{"compound": "bimolecular gas-phase insertion step SiF2 + CuI → Cu(SiF2I)", "method": "ωB97M-V//ωB97X-D3(BJ)", "remark": "this method missed its lab check on activation energies; part of the path wasn't followed, so the barrier may be higher", "transition-state enthalpy at 298 K (relative to the separated reactants, singlet path) [kJ/mol]": -76.0}